First-principles data

1. lanthanum titanium aluminum carbide LaTi2AlC in P4/mmm: PBEsol (remark: doubtful: the cell and its end members may not have kept one structure) energy of mixing from Ti3AlC and La3AlC in the Pm-3m structure 335.4 meV/atom